Compound, Space group, System, Theory, Remark, Result
gas-phase dissociative electron attachment e⁻ + ZnMeI → ZnI + CH3⁻, -, -, r²SCAN-D4//ωB97X-D3(BJ), not checked against measurements, thermodynamic energy threshold E_thr at 0 K 2.99 eV
pristine CoSi2(111) terminated by a complete Si–Co–Si triple layer, -, "surface Co atom (bonded to 7 Si, and to Cl of the adsorbate; 0.5 Å below the adsorbate-free surface's top heavy atom) beside reacted SiMeCl3 (split into CH3Cl2Si (on Co and Si) and Cl (on Co and Si)), coverage 0.91 per nm²", r²SCAN+rVV10, other products may be lower, length of the shortest cobalt–silicon bond 2.26 angstrom; longest Co–Si bond 2.38 angstrom; Co–Cl bond length to the adsorbate 2.41 angstrom
gaseous ZnEtI, -, name: ethyliodozinc, PBE0-D3(BJ)//ωB97X-D3(BJ), not checked against measurements, adiabatic ionization energy (AIE) 8.97 eV; adiabatic electron affinity (AEA) 0.47 eV
an isolated pair of neutral Al and Nb atoms, -, "lowest electronic state found, relative to the separate atoms", scalar-relativistic r²SCAN, not checked against measurements, E_int at R = 0.2 Å 9909.4 eV; E_int at R = 0.25 Å 6092.3 eV; E_int at R = 0.3 Å 3968.3 eV; E_int at R = 0.35 Å 2728.8 eV; E_int at R = 0.4 Å 1962.7 eV; E_int at R = 0.45 Å 1445.3 eV
rupture of the Si–N bond of Si(NHSiH3)(OSiH3)(OH)-NHSiH3 (a model cluster for silicon oxynitride) by a water molecule with the aid of H3PO4 in aqueous solution, -, "3 further explicit waters, etchant at 1 mol/L, associative path", ωB97M-V/SMD//B3LYP-D4, "this method missed its lab check; in ωB97M-V/SMD it lies below a neighboring minimum, so is no barrier from that side", Gibbs free energy change from the isolated reactants to the second transition state (hydrogen transfer) at 25 °C 33.6 kJ/mol
substitutional silicon on an tungsten site in a-W2C, -, mean over sites, RPBE on r²SCAN geometries, not checked against measurements; a learned potential made the glass; only 2 sites gave a value; sites were chosen for an easy hop of the host's atom, "impurity–vacancy binding energy with a neighboring V_W (positive values mean attraction) -0.77 eV; barrier to jump into a neighbouring W vacancy 0.59 eV; ΔQ relative to W self-diffusion (ΔEm − Eb, vacancy mechanism, Eb > 0 for attraction) 0.70 eV"
Y3Ni6Al2, Im-3m, r2SCAN structure, HSE06 + Boltzmann transport with a constant mean free path, the same calculation in r2SCAN missed its lab check; the mean Hall coefficient's sign depends on the scattering that is assumed, ordinary Hall coefficient for ωcτ ≪ 1 at 295 K (RH < 0 for electrons) 5.46 ×10⁻¹⁰ m³/C
free-standing (100) slab of antipolar orthorhombic (Pbca) HfO2 with 6 cation layers, -, "indexed on a 10.0 × 5.2 × 5.0 Å cell, with 1 HCl taken up on each face per 26 Å² cell", r²SCAN+rVV10, not checked against measurements, "avg. bond length (cation layer no. 1 from the surface, top/bottom avg.) 2.135 angstrom; avg. bond length (cation layer no. 2 from the surface, top/bottom avg.) 2.130 angstrom; avg. bond length (cation layer no. 3 from the surface, top/bottom avg.) 2.133 angstrom"
"bare Si(100), with buckled dimers (p(2×2))", -, "C atom (in CO; bonded to O, and to Si of the surface) of reacted W(CO)6 (split into C5O5W (on Si) and CO (on Si)), coverage 0.85 per nm²", r²SCAN on r²SCAN+rVV10 geometries, other products may be lower, C Bader charge (ground state) 0.65 e
5-ML MoS2 with AbA/CaC/AcA/CaC/AbA interlayer registry, -, "sites lettered from the bottom, anions in capitals", HSE06 on r²SCAN+rVV10 geometries, not checked against measurements, atom-averaged electrostatic potential of layer 2 minus that of layer 1 (counting from the bottom) 56.5 mV; atom-averaged electrostatic potential of layer 3 minus that of layer 2 (counting from the bottom) -0.1 mV; atom-averaged electrostatic potential of layer 4 minus that of layer 3 (counting from the bottom) 0.1 mV; atom-averaged electrostatic potential of layer 5 minus that of layer 4 (counting from the bottom) -56.5 mV
AlN, -, "interstitial Li, charge +1, no free-carrier scattering, 1e20 defects/cm³", PBEsol (partly with r²SCAN force constants) + T-matrix and Boltzmann transport, the same calculation in r2SCAN missed its lab check on dopants that give free carriers; the defect's scattering is probably a little low, ⟨τph-def⁻¹⟩ at 2 THz 0.13 ns⁻¹; ⟨τph-def⁻¹⟩ at 3 THz 0.71 ns⁻¹; ⟨τph-def⁻¹⟩ at 4 THz 2.4 ns⁻¹; ⟨τph-def⁻¹⟩ at 6 THz 19 ns⁻¹; ⟨τph-def⁻¹⟩ at 8 THz 81 ns⁻¹; ⟨τph-def⁻¹⟩ at 12 THz 80 ns⁻¹
amorphous SiO2 surface bearing 4.1 OH groups per nm², -, "reaction O-H* + MoCl5 → O-MoCl4* + HCl at a full inhibitor layer of CF3COOH (bound by CF3COOH + OH* → C2O2F3* + H2O; 3.4 per nm²), 1.45 nm² cell, gas at 10 Pa", transition-state theory on rev-vdW-DF2//r²SCAN+rVV10, not checked against measurements; a higher saddle may lie on the way; one patch of a glass that a learned potential made; the slab has a lower form; with estimated vibrations, "log10 of the net turnover frequency in s⁻¹ at 250 °C, neglecting competing reactions -19.9; log10 of the net turnover frequency in s⁻¹ at 400 °C, neglecting competing reactions -15.6; log10 of the net turnover frequency in s⁻¹ at 550 °C, neglecting competing reactions -12.9"